HSE06 hybrid DFT gives N on O's site next to Sr on Hf's site in HfO2 (Pca21) (charge 0, spin 1/2, on the O site with 3 Hf at a mean 2.10 Å, about C1 symmetry, nucleus: Sr with 7 O at 2.34 to 2.92 Å and 1 N at 2.71 Å, part of the defect, 2.71 Å from the atom with the most spin) (remark: the electron may be partly the host's own; the isotropic part lacks core polarization) an a_iso(⁸⁷Sr) of 0.47 MHz and a ⁸⁷Sr anisotropic hyperfine coupling b (A∥ = a + 2b) of -0.34 MHz.